First-principles data

When Hf4RhIn in P4/mmm is calculated with r²SCAN, the volume per atom is 20 Å³/atom. When KLuSe2 in P-3m1, trigonal (-2% biaxial strain parallel to (10-10)) is calculated with PET-MAD-S 1.6 (machine-learned potential), the volume per atom is 27 Å³/atom.